First-principles data

## m-hafnium oxide, complex formed by substitutional fluorine on the oxygen site and substitutional aluminum on the hafnium site, charge +1, spin 1/2, on the O site with 3 Hf at a mean 2.08 Å, about C1 symmetry, nucleus: Hf with 6 O at 2.02 to 2.23 Å and 1 F at 2.21 Å, 2.19 Å from the atom with the most spin
HSE06 results
remark: a lower, rearranged state exists; the isotropic part lacks core polarization
isotropic component of the ¹⁷⁷Hf hyperfine tensor: -13.3 MHz
¹⁷⁷Hf dipolar HFC A_dip (A∥ = A_iso + 2A_dip): 0.91 MHz